Simulation summary

We ran DFT (r2SCAN) on neutral V_N in ordered Ga0.75Al0.25N (space group Pm) (nitrogen chemical potential at its upper limit) and found that its E_f is 4.38 eV.
When a neutral Te vacancy in Al4GeTe4 (space group I-4) (Te-rich) is calculated with r2SCAN+rVV10, the E_f is 3.30 eV.
When neutral V_O in Li2Mn5Si5O16 (space group P1) (oxygen chemical potential at its upper limit) is calculated with r2SCAN+U, the E_f is 5.21 eV.
We ran r2SCAN+rVV10 on neutral V_Sn in α-tin monosulfide (tin chemical potential at its upper limit) and found that its E_f is 1.82 eV.
We ran DFT (r2SCAN) on neutral V_Zn in chalcopyrite ZnGeSb2 (zinc chemical potential at its upper limit) and found that its E_f is 1.14 eV.
We ran r2SCAN+rVV10 on neutral V_Te in TmAgTe2 (space group P3m1) (tellurium chemical potential at its upper limit) and found that its E_f is 1.95 eV.
When neutral V_Se in ZnBe3Se4 (space group I-42m) (selenium chemical potential at its upper limit) is calculated with DFT (r2SCAN), the E_f is 4.37 eV.
We ran DFT (r2SCAN) on neutral V_O in cubic double perovskite strontium chromium rhenium oxide (oxygen chemical potential at its upper limit) and found that its E_f is 5.20 eV.
We ran DFT (r2SCAN) on a neutral O vacancy in BiMn7O12 (space group Im-3) (O-rich) and found that its E_f is 3.74 eV.
We ran DFT (r2SCAN) on a neutral O vacancy in NaYIrO4 (space group Pnma) (O-rich) and found that its E_f is 3.65 eV.
When neutral V_Se in GaSiSe (space group R-3m) (selenium chemical potential at its upper limit) is calculated with r2SCAN+D4, the E_f is 3.39 eV.
We ran DFT (r2SCAN) on a neutral Si vacancy in Na2SiO3 (space group Cmc21) (Si-rich) and found that its E_f is 12.67 eV.
We ran DFT (r2SCAN) on neutral V_S in Li4Zr3S8 (space group P4_132) (sulfur chemical potential at its upper limit) and found that its E_f is 3.88 eV.
We ran DFT (r2SCAN) on neutral V_Ca in calcium scandate (CaSc2O4) (space group Pnma) (calcium chemical potential at its upper limit) and found that its E_f is 8.82 eV.
When a neutral Au vacancy in Au2CdIn2 (space group P63/mmc) (Au-rich) is calculated with DFT (r2SCAN), the E_f is 1.05 eV.
We ran r2SCAN+rVV10 on neutral V_Cd in ordered Hg0.25Cd0.75Te (space group I-42m) (cadmium chemical potential at its upper limit) and found that its E_f is 2.42 eV.